First-principles data

r2SCAN+rVV10 run on Pm-3m Ca3SnO(110)/F-43m ZnS(110) interface finished: ideal work of separation = 1.49 J m-2, shortest distance across the interface = 2.59 Å, interfacial dipole = -2.70 eV